Formula; System; Functional; Remark; d(C-H), q = 0 [Å]; Harmonic C-H stretching-mode wavenumber (q = 0) [1/cm]; Fundamental C-H stretch frequency (anharmonic), charge state 0 [1/cm]; Harmonic ω(C-D) at charge state 0 [1/cm]; Anharmonically corrected C-D stretch wavenumber for charge state 0 [1/cm]
SiO2/Si(001) interface (model 3); Si dangling bond (backed by three Si, a centre of the Pb family) with added CH3 near the interface, 0.9 Å from interface 1 on the Si side; DFT (r2SCAN); "one site in one model; its depth differs with its charge; this method missed its lab check"; 1.092; 3073; 2954; 2256; 2192